rubidium palladium selenide (Rb$_2$PdSe$_2$) (Immm, orthorhombic) was studied in GGA-PBEsol, where its V/N equals 29 Å³ per atom.
Within r²SCAN, magnesium iridium oxide (MgIr$_2$O$_6$) (P4$_2$/mnm, tetragonal) is found to have a V/N of 11 Å³ per atom.
BiSbSeTe$_2$ (Cm, monoclinic) was studied in rVV10, where its V/N equals 33 Å³ per atom.
lanthanum platinum oxide (LaPtO$_4$) (P$\bar{1}$, triclinic) was studied in SevenNet-l3i5 (machine-learned potential), where its V/N equals 15 Å³ per atom.